First-principles data

* PH3 on the GaN(0001) surface with 3/4 ML NH2 and 1/4 ML NH3 on the top Ga atoms, adsorbed without dissociation, 0.95/nm²: r2SCAN+rVV10 (remark: the slab has an unscreened polarization field) shortest nonbonded P···N distance between adsorbate P and surface N 3.29 angstrom, maximum adsorption-induced P–H bond length change 0.003 angstrom